Simulation summary

At the r²SCAN+rVV10 level, the NbOI2-type NbOBr2 monolayer (ε = +2% along the M–O chain direction, halogen-bridged axis held fixed, relaxed from a polar initial structure) (remark: not checked against measurements) shows a distance from 6-fold coordinated niobium to the nearest oxygen atom of 1.79 Å, a longest Nb–O bond distance at the 6-coordinate Nb site of 2.15 Å, a distance from 6-fold coordinated niobium to the nearest bromine atom of 2.59 Å and a longest Nb–Br bond distance at the 6-coordinate Nb site of 2.68 Å.